Computed values

Formula	Case	Method	Remark	net Pt atom uptake per ALD cycle at 400 °C [atoms/nm²]	net Si atom uptake per ALD cycle at 400 °C [atoms/nm²]
thermal PtSi ALD on PtSi(011) (Si termination, b < a < c) with Pt(PF3)4 as the precursor and Si2Cl6 followed by H2 as co-reactants	doses: 10 Pa for 2 s then 100 Pa for 10 s then 100 Pa for 10 s, with 5 s purges	a mean-field microkinetic model on optB88-vdW//rev-vdW-DF2 (worse than guessing on published processes)	this model missed its lab check; growth from the precursor alone may be false; saturation is unsure, as dense layers rebuild the surface; unlimited, CVD-like growth from an endless supply of gas, off the film's composition	45	0.043